{"compound": "amorphous oxide with a metal composition of In:Ga:Zn = 3:2:1", "system": "O atom (bonded to 1 In and 2 Ga; 3.09 Å from the defect) at an O vacancy (charge 0; the missing O was bonded to 1 In, 1 Ga and 1 Zn; nearest metals Zn at 1.6 Å, Ga at 1.6 Å, In at 2.2 Å, Ga at 3.2 Å and Ga at 3.7 Å)", "method": "LAK on r2SCAN geometries", "remark": "such values missed their lab check; a learned potential made the glass", "¹⁷O quadrupolar coupling constant C_Q [MHz]": 4.59}